First-principles data

formula & symmetry & system & functional & remark & result \\
\hline
4H-carborundum & P6₃mc, #186 & Cᵢ, total spin moment of 1 μB in the -1 charge state and 0 μB in the -2 charge state & DD-r²SCAN & such values missed their lab check & PL band width W(0 K) for hole capture by the -2 state 0.43 eV \\
cubic Y2O3 & Ia-3 & vacancy of O, net spin 1 μB at charge +1 and 0 μB at charge 0 & DD-r²SCAN & such values missed their lab check & full width at half maximum of the emission band at 0 K for electron capture at charge +1 0.47 eV \\
beta-trisilicon tetranitride & - & S_N, at the N site with 3 Si neighbors (average distance 1.73 Å), spin moment 1 μB in the 0 charge state and 0 μB in the -1 charge state & DD-r²SCAN & one charge is never the lowest (negative U); such values missed their lab check & full width at half maximum of the emission band at 0 K for electron capture at charge 0 0.66 eV; PL band width W(0 K) for hole capture by the -1 state 0.64 eV \\
diamond-cubic Ge & Fd-3m & Au on Ge's site, net spin 0 μB at charge -1 and 1 μB at charge -2 & DD-r²SCAN & the spin is unsure; such values missed their lab check & PL band width W(0 K) for hole capture by the -2 state 0.06 eV \\
baddeleyite (zirconium(IV) oxide) & - & Hg_Zr, total spin moment of 1 μB in the -1 charge state and 0 μB in the -2 charge state & r2SCAN meta-GGA & one charge is never the lowest (negative U); such values missed their lab check & full width at half maximum of the emission band at 0 K for electron capture at charge -1 0.48 eV \\
alpha-Al2O3 & R-3c & Pd on Al's site, net spin 1 μB at charge 0 and 2 μB at charge -1 & r2SCAN meta-GGA & such values missed their lab check & full width at half maximum of the emission band at 0 K for electron capture at charge 0 0.76 eV \\
hexagonal gallium mononitride & - & Pt_Ga, total spin moment of 3 μB in the 0 charge state and 2 μB in the -1 charge state & HISS & such values missed their lab check & PL band width W(0 K) for hole capture by the -1 state 0.36 eV \\
monoclinic HfO2 & P21/c & Os on Hf's site, net spin 3 μB at charge +1 and 2 μB at charge 0 & HISS & the host also self-traps holes; such values missed their lab check & PL band width W(0 K) for hole capture by the 0 state 0.53 eV \\